DFT results

| crystal | case | method | remark | distance from the attacked Ge to the leaving S [Å] | distance from the attacked Ge to the molecule's N [Å] | distance from the molecule's N to the transferred H [Å] | distance from the leaving S to the transferred H [Å] |
|---|---|---|---|---|---|---|---|
| GeS₂ with an amorphous structure | reaction Ge-S + NH3 → Ge-NH2 + H-S of one molecule with one Ge-S bond, post-reaction structure for one scissile bond (2.14 Å, chosen for a low TS), attacked Ge center bound to 3 S, leaving-group S to 2 Ge at 100° to the scissile bond | r²SCAN+rVV10 | a learned potential made the glass; the attacked bond doesn't fully break | 2.35 | 1.82 | 2.79 | 1.37 |